First-principles data

According to BEEF-vdW, the (001) surface of SnGeO4 (space group #47) (9.8 Å film) has an ionization potential (IP) of 7.00 eV.
At the r2SCAN+D3(BJ)-ATM level, the (010) surface of CsRbIn2O2 (space group Cm) (3.6 Å film) (remark: doubtful: the cells may differ in a second way, such as a distortion that only some of them made, so their differences needn't come from the stated change) shows an ionization potential (IP) of 3.22 eV.
According to DFT (r2SCAN), the (110) surface of Ca2Ge3O8 (space group #12) (10.3 Å film) has an ionization potential (IP) of 6.86 eV.
At the DFT-PBEsol level, the (11-20) surface of Hg3ZnTe4 (space group #160) (6.8 Å film) shows an ionization potential (IP) of 4.98 eV.
According to EV93, a nanosheet of BSe (space group #164) (1 layer) has an ionization potential (IP) of 5.28 eV.
According to DFT (r2SCAN), a (100)-oriented film of Na2Tl3Br5 (about 13 Å thick (on the ordered crystal's own axes), with In for the outermost Tl) has an ionization potential (IP) of 6.22 eV.
According to DFT-PBEsol, the (010) surface of CuHgSI (space group #33) (8.3 Å film) has an ionization potential (IP) of 5.22 eV.
According to DFT (r2SCAN), a neutral S-site vacancy (site 4 of 4) in a sheet of W2MoS4Te2 (27-atom cell) (remark: doubtful) has an ionization potential (IP) of 4.50 eV.
At the hybrid DFT (HSE06) level, the (010) surface of Cu2ZnSiSSe3 (space group #8) (7.7 Å film) shows an ionization potential (IP) of 6.11 eV.
According to HSEsol, the (010) surface of Pb3SSe2 (space group #11) (8.5 Å film) has an ionization potential (IP) of 5.06 eV.
According to DFT (LDA), the (11-20) surface of Cd2HgZn2Se5 (space group #160) (6.3 Å film) has an ionization potential (IP) of 5.70 eV.
According to DFT (r2SCAN), the (11-20) surface of MnNiF6 (space group R-3) (4.9 Å film) has an ionization potential (IP) of 8.36 eV.